Simulation summary

Task: estimate the PBEsol on HSE06 geometries result for a calcium–calcium defect pair (CaGa–CaGa) in wurtzite gallium(III) nitride in P6_3mc (charge -1, spin 1/2, about Cs symmetry, nucleus: Ga with 4 N at 1.91 to 1.94 Å, 1.91 Å from the atom with the most spin, mean of 2 alike) (remark: the isotropic part lacks core polarization).
Answer: isotropic hyperfine parameter a(⁶⁹Ga) -72.6 MHz and dipolar hyperfine coupling T(⁶⁹Ga) (A∥ = A_iso + 2T) -2.14 MHz